Simulation summary

vdW-DF predicts that $\mathrm{H_{O}}$ (1-fold site) in alpha-vanadium pentoxide (1 out of 20) (remark: doubtful: it includes the strain energy of another functional's geometry) has a ΔE$_{sub}$ of 3.3 eV.
r2SCAN gives $\mathrm{Sn_{Bi}}$ in Bi$_2$VHf$_6$ (space group P31m, #157) (1 out of 6) a ΔE$_{sub}$ of -0.5 eV.
PET-MAD-S 1.6 (machine-learned potential) predicts that $\mathrm{Hg_{Ga}}$ in GaTi$_4$SiC$_2$ (space group P$\bar{6}$m2, #187) (1 out of 4) has a ΔE$_{sub}$ of 0.8 eV.
PBEsol gives Si substituting for C in W2C (space group Pbcn) (1 in 8) a ΔE$_{sub}$ of 3.7 eV.
vdW-DF gives $\mathrm{Br_{O}}$ (site 4 of 4) in squaric acid (C$_2$HO$_2$) (1 out of 16) (remark: doubtful: it includes the strain energy of another functional's geometry) a ΔE$_{sub}$ of 3.6 eV.
PET-OMat-S (machine-learned potential) predicts that $\mathrm{As_{Se}}$ (site 6 of 6) in Mo$_2$TiSe$_6$ (space group P3m1, #156) (1 out of 24) (remark: doubtful: it includes the strain energy of another functional's geometry) has a ΔE$_{sub}$ of 1.2 eV.
r2SCAN predicts that $\mathrm{Li_{Ge}}$ (site 3 of 5) in SnGe$_5$S$_3$Te$_3$ (space group P1, #1) (1 out of 10) (remark: doubtful: it includes the strain energy of another functional's geometry) has a ΔE$_{sub}$ of -1.9 eV.
PBEsol predicts that Pd substituting for Li in RbLiMoO4 (space group Cc) (1 in 4) has a ΔE$_{sub}$ of 4.9 eV.
HSE06 gives Ag substituting for Pd in Sc4RhPd2Ga (space group R-3m) (1 in 8) (remark: doubtful: it includes the strain energy of another functional's geometry) a ΔE$_{sub}$ of 1.5 eV.
PBEsol predicts that In substituting for Mg in BaMgAg (space group Pnma) (1 in 8) has a ΔE$_{sub}$ of -0.5 eV.
optB88-vdW predicts that $\mathrm{Fe_{Si}}$ in Ru$_2$Si (space group Pnma, #62) (1 out of 8) (remark: doubtful: it includes the strain energy of another functional's geometry) has a ΔE$_{sub}$ of 1.3 eV.
r2SCAN predicts that Hg substituting for Ag in PtAgF4 (space group Fmmm) (1 in 4) has a ΔE$_{sub}$ of -0.6 eV.
r2SCAN+rVV10 gives $\mathrm{Sc_{Cu}}$ in chalcopyrite copper aluminum diselenide (1 out of 8) (remark: doubtful: it includes the strain energy of another functional's geometry) a ΔE$_{sub}$ of 0.4 eV.
PBEsol predicts that $\mathrm{O_{P}}$ (site 3 of 3) in ordered InP$_{0.5}$As$_{0.25}$Sb$_{0.25}$ (space group Pmm2, #25) (1 out of 8) (remark: doubtful) has a ΔE$_{sub}$ of -1.1 eV.
PBEsol predicts that a Rb-for-K substitution in Cs5KBi2 (space group P-6m2) (on 1 of 4 sublattice sites) has a ΔE$_{sub}$ of 0.0 eV.
r2SCAN+SOC predicts that $\mathrm{In_{Ga}}$ in Ga$_4$La$_3$Cl (space group I4/mcm, #140) (1 out of 16) has a ΔE$_{sub}$ of 0.3 eV.
r2SCAN gives $\mathrm{In_{Hg}}$ (site 4 of 4) in Hg$_3$Se$_2$Te (space group Pmm2, #25) (1 out of 12) (remark: doubtful) a ΔE$_{sub}$ of -0.6 eV.
optB88-vdW gives $\mathrm{Ta_{Ge}}$ in A15 niobium-germanium (1 out of 8) (remark: doubtful: it includes the strain energy of another functional's geometry) a ΔE$_{sub}$ of 0.1 eV.
PBEsol predicts that $\mathrm{Co_{Ir}}$ in GaNiIr$_2$ (space group Fm$\bar{3}$m, #225) (1 out of 16) has a ΔE$_{sub}$ of 0.0 eV.
r2SCAN+D3(BJ) gives Zr substituting for Ta in Ta2PdS6 (space group C2/m) (1 in 6) a ΔE$_{sub}$ of -0.9 eV.
r2SCAN gives $\mathrm{In_{Mo}}$ (next to 6 Se) in Mo$_3$NbSe$_4$Te$_4$ (space group P3m1, #156) (1 out of 9) (remark: doubtful: it includes the strain energy of another functional's geometry) a ΔE$_{sub}$ of 2.8 eV.
optB88-vdW predicts that I substituting for Te in AuSbTe2 (space group Cmmm) (1 in 16) (remark: doubtful: it includes the strain energy of another functional's geometry) has a ΔE$_{sub}$ of -0.2 eV.
PET-OMAD-S (machine-learned potential) gives $\mathrm{Y_{Ba}}$ (site 2 of 2) in 9R-barium ruthenate (space group R$\bar{3}$m, #166) (1 out of 6) a ΔE$_{sub}$ of -0.7 eV.
PBEsol gives $\mathrm{N_{C}}$ in LuB$_2$C (space group Pbam, #55) (1 out of 8) a ΔE$_{sub}$ of -0.9 eV.